Simulation summary

Ir2CoPdSi2 [P3m1], -3% biaxial strain in the (0001) plane | PBEsol+DMFT | maximum dynamically screened moment of a d shell in the paramagnetic state 1.340 Bohr magnetons | maximum instantaneous local moment of a d shell 1.731 Bohr magnetons | quasiparticle mass renormalisation 2.790
MoCo5 [#65], -1.5% biaxial strain in the (100) plane | PBEsol+DMFT | maximum dynamically screened moment of a d shell in the paramagnetic state 0.520 Bohr magnetons | maximum instantaneous local moment of a d shell 1.774 Bohr magnetons | quasiparticle mass renormalisation 1.770
BaPd2Sb2 [I4/mmm] | PBEsol+DMFT | maximum dynamically screened moment of a d shell in the paramagnetic state 0.019 Bohr magnetons | maximum instantaneous local moment of a d shell 0.652 Bohr magnetons | quasiparticle mass renormalisation 1.014
V2Pt3S6Se4 [#156] | PBEsol+DMFT | maximum dynamically screened moment of a d shell in the paramagnetic state 1.224 Bohr magnetons | maximum instantaneous local moment of a d shell 2.043 Bohr magnetons | quasiparticle mass renormalisation 1.994
Zr4NiIn [#124], at 6 GPa | PBEsol+DMFT | maximum dynamically screened moment of a d shell in the paramagnetic state 0.032 Bohr magnetons | maximum instantaneous local moment of a d shell 1.055 Bohr magnetons | quasiparticle mass renormalisation 1.019
Y2MnNi4P3 [#115] | PBEsol+DMFT | maximum dynamically screened moment of a d shell in the paramagnetic state 3.287 Bohr magnetons | maximum instantaneous local moment of a d shell 3.486 Bohr magnetons
TiAlCu3 [R-3m], R-3m order with 57% unlike pairs | PBEsol+DMFT | maximum dynamically screened moment of a d shell in the paramagnetic state 0.476 Bohr magnetons | maximum instantaneous local moment of a d shell 1.716 Bohr magnetons | quasiparticle mass renormalisation 1.320
W2CoAl3 [#166] | PBEsol+DMFT | maximum dynamically screened moment of a d shell in the paramagnetic state 0.098 Bohr magnetons | maximum instantaneous local moment of a d shell 1.343 Bohr magnetons | quasiparticle mass renormalisation 1.169
Co4Ni3Ru [#10] | PBEsol+DMFT | maximum dynamically screened moment of a d shell in the paramagnetic state 1.051 Bohr magnetons | maximum instantaneous local moment of a d shell 1.678 Bohr magnetons | quasiparticle mass renormalisation 2.277
Co3AuAl4 [#156] | PBEsol+DMFT | maximum dynamically screened moment of a d shell in the paramagnetic state 0.702 Bohr magnetons | maximum instantaneous local moment of a d shell 1.559 Bohr magnetons | quasiparticle mass renormalisation 1.998
CrAs2 [C2/m] | PBEsol+DMFT | maximum dynamically screened moment of a d shell in the paramagnetic state 0.389 Bohr magnetons | maximum instantaneous local moment of a d shell 1.998 Bohr magnetons | quasiparticle mass renormalisation 1.365
MnNi6Ga [P4/mmm] | PBEsol+DMFT | maximum dynamically screened moment of a d shell in the paramagnetic state 3.258 Bohr magnetons | maximum instantaneous local moment of a d shell 3.491 Bohr magnetons
Fe2RhCo2NiGa2 [#115] | PBEsol+DMFT | maximum dynamically screened moment of a d shell in the paramagnetic state 2.635 Bohr magnetons | maximum instantaneous local moment of a d shell 2.822 Bohr magnetons
AuRhO2 [#166], +5.4% shear strain between [1-100] and [0001] | PBEsol+DMFT | maximum dynamically screened moment of a d shell in the paramagnetic state 0.000 Bohr magnetons | maximum instantaneous local moment of a d shell 1.009 Bohr magnetons
Mn4PtPdNi2 [Cmmm], at 10 GPa | PBEsol+DMFT | maximum dynamically screened moment of a d shell in the paramagnetic state 2.863 Bohr magnetons | maximum instantaneous local moment of a d shell 3.212 Bohr magnetons
Cu2MnHfS4 [I-42m], +1% biaxial strain in the (010) plane | PBEsol+DMFT | maximum dynamically screened moment of a d shell in the paramagnetic state 4.766 Bohr magnetons | maximum instantaneous local moment of a d shell 4.792 Bohr magnetons
NiCoSi [P4/nmm] | PBEsol+DMFT | maximum dynamically screened moment of a d shell in the paramagnetic state 0.295 Bohr magnetons | maximum instantaneous local moment of a d shell 1.383 Bohr magnetons | quasiparticle mass renormalisation 1.469
CrGaB2O6 [#148], +2.25% uniaxial strain along [0001] | PBEsol+DMFT | maximum dynamically screened moment of a d shell in the paramagnetic state 2.967 Bohr magnetons | maximum instantaneous local moment of a d shell 3.095 Bohr magnetons
TiB12 [#225] | PBEsol+DMFT | maximum dynamically screened moment of a d shell in the paramagnetic state 0.106 Bohr magnetons | maximum instantaneous local moment of a d shell 1.520 Bohr magnetons | quasiparticle mass renormalisation 1.116
HfRh3B [Pm-3m] | PBEsol+DMFT | maximum dynamically screened moment of a d shell in the paramagnetic state 0.016 Bohr magnetons | maximum instantaneous local moment of a d shell 1.211 Bohr magnetons
TiPtAl [P63/mmc] | PBEsol+DMFT | maximum dynamically screened moment of a d shell in the paramagnetic state 0.240 Bohr magnetons | maximum instantaneous local moment of a d shell 1.624 Bohr magnetons | quasiparticle mass renormalisation 1.208
B1-MoN [Fm-3m] | PBEsol+DMFT | maximum dynamically screened moment of a d shell in the paramagnetic state 0.233 Bohr magnetons | maximum instantaneous local moment of a d shell 1.725 Bohr magnetons | quasiparticle mass renormalisation 1.247
TiNi [#129] | PBEsol+DMFT | maximum dynamically screened moment of a d shell in the paramagnetic state 0.187 Bohr magnetons | maximum instantaneous local moment of a d shell 1.652 Bohr magnetons | quasiparticle mass renormalisation 1.268
PtNi3Cu2 [P-3m1] | PBEsol+DMFT | maximum dynamically screened moment of a d shell in the paramagnetic state 0.325 Bohr magnetons | maximum instantaneous local moment of a d shell 1.035 Bohr magnetons | quasiparticle mass renormalisation 1.998
ordered Ba0.5Sr0.5FeO3 [#123], +4.5% shear strain between [001] and [100] | PBEsol+DMFT | maximum dynamically screened moment of a d shell in the paramagnetic state 3.758 Bohr magnetons | maximum instantaneous local moment of a d shell 3.920 Bohr magnetons
AgNi3Sn3 [#8] | PBEsol+DMFT | maximum dynamically screened moment of a d shell in the paramagnetic state 0.050 Bohr magnetons | maximum instantaneous local moment of a d shell 0.961 Bohr magnetons | quasiparticle mass renormalisation 1.208
Fe5B2 [C2/c] | PBEsol+DMFT | maximum dynamically screened moment of a d shell in the paramagnetic state 1.180 Bohr magnetons | maximum instantaneous local moment of a d shell 2.087 Bohr magnetons | quasiparticle mass renormalisation 2.258
NiZn3 [I4/mmm] | PBEsol+DMFT | maximum dynamically screened moment of a d shell in the paramagnetic state 0.037 Bohr magnetons | maximum instantaneous local moment of a d shell 0.872 Bohr magnetons | quasiparticle mass renormalisation 1.112
Ni2Pd [#10] | PBEsol+DMFT | maximum dynamically screened moment of a d shell in the paramagnetic state 0.500 Bohr magnetons | maximum instantaneous local moment of a d shell 1.052 Bohr magnetons | quasiparticle mass renormalisation 2.735
LaPd3B [#221] | PBEsol+DMFT | maximum dynamically screened moment of a d shell in the paramagnetic state 0.035 Bohr magnetons | maximum instantaneous local moment of a d shell 0.788 Bohr magnetons | quasiparticle mass renormalisation 1.022
Ti3TaCN [#38] | PBEsol+DMFT | maximum dynamically screened moment of a d shell in the paramagnetic state 0.091 Bohr magnetons | maximum instantaneous local moment of a d shell 1.569 Bohr magnetons | quasiparticle mass renormalisation 1.134
Mn3IrN [#221] | PBEsol+DMFT (remark: not the ground state) | maximum dynamically screened moment of a d shell in the paramagnetic state 1.264 Bohr magnetons | maximum instantaneous local moment of a d shell 2.360 Bohr magnetons | quasiparticle mass renormalisation 2.506